According to r2SCAN+rVV10, a neutral Bi atom on Ge's site in clean Ge(111)-2×2 with adatoms (1.66 nm² cell) has a mean length of the Bi atom's bonds to the host (in an adatom's place) of 2.92 Å, a mean length of the Bi atom's bonds to the host (in the top atomic layer (a site that bears an adatom)) of 2.84 Å, a mean host–Bi bond length for substitutional Bi at a threefold site in the top atomic layer of 2.71 Å, a mean Bi–host bond distance with Bi in the 2nd atomic layer of 2.75 Å, a ⟨d(Bi–host)⟩ for Bi in atomic layer 3 of 2.73 Å and a mean Bi-host bond distance (Bi in the 6th atomic layer) of 2.70 Å.